{"formula": "ThFe4Al8", "sg": "I4/mmm", "xc": "r2SCAN", "Th 6d partial density of states at the Fermi level per eV per Th atom": 0.33, "Th 5f partial density of states at the Fermi level per eV per Th atom": 0.27, "Fe 3d partial density of states at the Fermi level per eV per Fe atom": 0.76, "Al 3p partial density of states at the Fermi level per eV per Al atom": 0.25}
{"formula": "Sr2Au6Si", "sg": "Fm-3m", "xc": "r2SCAN", "Sr 4d partial density of states at the Fermi level per eV per Sr atom": 0.33, "Au 5d partial density of states at the Fermi level per eV per Au atom": 0.068, "Si 3p partial density of states at the Fermi level per eV per Si atom": 0.45}